## clean bixbyite In2O3(111) surface, C atom (bonded to 3 H and N; one of 4 alike) of intact adsorbed SiMe2(NMe2)2, coverage 0.56 per nm²
PBEsol ΔSCF on r²SCAN+rVV10 geometries results
remark: not checked against measurements
C 1s binding energy shift relative to C bonded to 3 H and one N in gas-phase SiMe2(NMe2)2: 0.41 eV